First-principles data

Crystal  Symmetry  Method  Mean atomic volume [Å^3/atom]
TlAg$_3$Br$_6$Cl$_2$  C2/m, monoclinic  r2SCAN+rVV10  26.9
Fe$_2$PtCu  P4/mmm, tetragonal  DFT (r2SCAN)  12.8
Ba$_2$MgRh  R3m, rhombohedral  r2SCAN+rVV10  38.1
LiInUCl$_6$  P$\bar{3}$1c, trigonal  r2SCAN+U  30.6
Ba2PbZrO6  Fm-3m  DFT (r2SCAN)  15.3
CsAu$_2$F$_7$  C2/c, monoclinic  DFT (r2SCAN)  18.9
Tl$_2$TiBr$_6$  Fm$\bar{3}$m, cubic  r2SCAN+rVV10  29.6
RbNaMg$_2$Sb$_2$  P4mm, tetragonal  r2SCAN+rVV10  31.2
SrSnS$_2$  Cm, monoclinic  r2SCAN+rVV10  26.1
Sc$_3$Fe  Cmcm, orthorhombic  DFT (r2SCAN)  20.8
Sc8C3As2  C2/m  DFT (r2SCAN)  19.3
Co$_2$SbTe  P$\bar{6}$m2, hexagonal  DFT (r2SCAN)  18.3
La$_6$Mg$_{23}$Te  Fm$\bar{3}$m, cubic  DFT (r2SCAN)  26.4
YMgSi  Pnma, orthorhombic  DFT (r2SCAN)  21.6
SrZnTeO$_5$  C2/c, monoclinic  DFT (r2SCAN)  13.6
La$_2$PdAl$_2$  C2/m, monoclinic  DFT (r2SCAN)  24.2